{"formula": "Si in place of one Al atom in the top plane of the Al-terminated θ-CuAl2(001) surface", "xc": "r2SCAN+rVV10 on rescaled rev-vdW-DF2 geometries", "remark": "the same calculation in rev-vdW-DF2 missed its lab check on pure metals", "reaction energy ΔE for host + Si(s) → Si-substituted host + Al(s) [eV]": 0.28, "energy change on moving the impurity to this site from an equivalent site 4.7 Å below the surface [eV]": -0.31}
{"formula": "gas-phase dissociative ionization e⁻ + TaEtCl2 → TaCl2⁺ + C2H5 + 2 e⁻", "xc": "r2SCAN-D4//ωB97X-D3(BJ)", "remark": "not checked against measurements; a ground state's spin is unsure", "reaction threshold energy from thermochemistry at 0 K [eV]": 10.44}
{"formula": "ZB gallium monoarsenide", "case": "Sb substitutional on As, neutral, 1e20 defects/cm³", "xc": "PBEsol (partly with r2SCAN force constants) + T-matrix and Boltzmann transport", "remark": "the same calculation in r2SCAN missed its lab check", "average mass-only phonon-defect scattering rate at 0.5 THz [ns⁻¹]": 0.0063, "average mass-only phonon-defect scattering rate at 1 THz [ns⁻¹]": 0.14, "average mass-only phonon-defect scattering rate at 1.5 THz [ns⁻¹]": 1.7, "average mass-only phonon-defect scattering rate at 2 THz [ns⁻¹]": 9.7, "average mass-only phonon-defect scattering rate at 3 THz [ns⁻¹]": 5.5, "average mass-only phonon-defect scattering rate at 4 THz [ns⁻¹]": 3.8}
{"formula": "amorphous Si2N2O", "case": "reaction Si-N + HBr → Si-Br + H-N of one molecule with one Si-N bond, at one 1.72 Å bond picked for a low transition state, with the attacked Si bonded to 1 O and 3 N, and the leaving N to 3 Si at angles of 87° and 122° to the bond", "xc": "rev-vdW-DF2 on r2SCAN+rVV10 geometries", "remark": "the same calculation in r2SCAN+rVV10 missed its lab check on reaction energies; a learned potential made the glass; the attacked bond doesn't fully break", "reaction energy relative to the gas-phase molecule and the pristine glass (negative = exothermic) [eV]": 0.38}